Calculated properties

(100) AsSTh surface (space group P4/nmm), 9.9 Å thick layer
functional: r²SCAN+SOC
near-Fermi-level density of states (DOS, window half-width ≈ 0.2 eV): 0.396 states/eV per atom

MgTaNi2 (space group P4/mmm), (110) surface, 6.5 Å film
functional: HSE
near-Fermi-level density of states (DOS, window half-width ≈ 0.2 eV): 0.369 states/eV per atom

(010) GeLa₆Te₅ surface (space group C2/m), 6.7 Å thick layer
functional: r²SCAN+rVV10
near-Fermi-level density of states (DOS, window half-width ≈ 0.2 eV): 0.493 states/eV per atom

(112̄0) Al₂Sc surface (space group P6/mmm), 13.4 Å thick layer
functional: r²SCAN
near-Fermi-level density of states (DOS, window half-width ≈ 0.2 eV): 0.463 states/eV per atom

(112̄0) Al₃CuNi surface (space group R3m), 5.5 Å thick layer
functional: GGA-PBEsol
remark: doubtful
near-Fermi-level density of states (DOS, window half-width ≈ 0.2 eV): 0.449 states/eV per atom

MoTa₃ (space group P2₁/m)
functional: HSE
near-Fermi-level density of states (DOS, window half-width ≈ 0.2 eV): 0.736 states/eV per atom

(010) Ca₂GaPd₂ surface (space group C2/c), 11.3 Å thick layer
functional: r²SCAN
near-Fermi-level density of states (DOS, window half-width ≈ 0.2 eV): 0.466 states/eV per atom

TaSn3SSe7 (space group Pm), sheet, 2 layers
functional: r²SCAN
near-Fermi-level density of states (DOS, window half-width ≈ 0.2 eV): 0.147 states/eV per atom

HgBiAs (space group R3m), (11-20) surface, 4.0 Å film
functional: SG4
remark: doubtful
near-Fermi-level density of states (DOS, window half-width ≈ 0.2 eV): 0.519 states/eV per atom

ZrCd (space group P4/nmm), (110) surface, 6.5 Å film
functional: r²SCAN+rVV10
near-Fermi-level density of states (DOS, window half-width ≈ 0.2 eV): 1.256 states/eV per atom

Rb2RhF6 (space group P-3m1), (11-20) surface, 11.8 Å film
functional: WC
near-Fermi-level density of states (DOS, window half-width ≈ 0.2 eV): 0.813 states/eV per atom
spin polarization P close to the Fermi level: -96.98 %
largest local magnetic moment (spin contribution): 0.722 μ_B

(101) PtRh₄Ti₅ surface (space group P4/mmm), 5.7 Å thick layer
functional: GGA-PBEsol
near-Fermi-level density of states (DOS, window half-width ≈ 0.2 eV): 1.215 states/eV per atom